DFT results

Crystal	Symmetry	Method	Result
LiAlI4O12	P-1	r2SCAN+rVV10	average Bader volume of Li 3.0 Å3; average Bader volume of Al 3.2 Å3; average Bader volume of I 15.7 Å3; average Bader volume of O 14.7 Å3
PtRh6Mo2	C2/m	r2SCAN	average Bader volume of Mo 12.5 Å3; average Bader volume of Rh 14.4 Å3; average Bader volume of Pt 16.5 Å3
MoBa2O3F4	Cc	r2SCAN	average Bader volume of Ba 23.3 Å3; average Bader volume of Mo 8.6 Å3; average Bader volume of O 14.2 Å3; average Bader volume of F 14.7 Å3
SnRu5Sc2B2	P4/mbm	r2SCAN	average Bader volume of Sc 10.0 Å3; average Bader volume of Ru 17.2 Å3; average Bader volume of Sn 16.0 Å3; average Bader volume of B 7.9 Å3
CrScB4	Pbam	r2SCAN	average Bader volume of Sc 9.4 Å3; average Bader volume of Cr 9.0 Å3; average Bader volume of B 8.9 Å3
SnAg3P7	P21/m	r2SCAN	average Bader volume of Ag 20.6 Å3; average Bader volume of Sn 20.8 Å3; average Bader volume of P 19.8 Å3
Ba8BiP4	F-43m	r2SCAN+rVV10	average Bader volume of Ba 39.2 Å3; average Bader volume of Bi 94.8 Å3; average Bader volume of P 48.5 Å3
Mo2W5Nb	I4/mmm	r2SCAN	average Bader volume of Nb 13.3 Å3; average Bader volume of W 16.9 Å3; average Bader volume of Mo 15.2 Å3
Y2Sc4S9	P-3c1	r2SCAN	average Bader volume of Y 14.6 Å3; average Bader volume of Sc 10.3 Å3; average Bader volume of S 29.7 Å3
BiGa2Ba6	Immm	r2SCAN	average Bader volume of Ba 39.2 Å3; average Bader volume of Ga 43.8 Å3; average Bader volume of Bi 69.2 Å3
InYb3C	Pm-3m	r2SCAN	average Bader volume of Yb 17.9 Å3; average Bader volume of In 44.5 Å3; average Bader volume of C 18.6 Å3
La2U2Se9	Pmma	r2SCAN+rVV10	average Bader volume of La 21.4 Å3; average Bader volume of U 19.3 Å3; average Bader volume of Se 26.6 Å3
Zn4Ag3Cu2	C2/m	r2SCAN	average Bader volume of Cu 12.8 Å3; average Bader volume of Ag 17.0 Å3; average Bader volume of Zn 13.3 Å3
Ag3CaSr	Cmcm	r2SCAN	average Bader volume of Sr 20.6 Å3; average Bader volume of Ca 16.4 Å3; average Bader volume of Ag 32.3 Å3
RbZr2As3O12	R-3c	r2SCAN	average Bader volume of Rb 28.1 Å3; average Bader volume of Zr 10.1 Å3; average Bader volume of As 7.8 Å3; average Bader volume of O 17.8 Å3
Pt2CeCaAs2	P-3m1	r2SCAN	average Bader volume of Ca 13.6 Å3; average Bader volume of Ce 19.7 Å3; average Bader volume of Pt 25.4 Å3; average Bader volume of As 22.5 Å3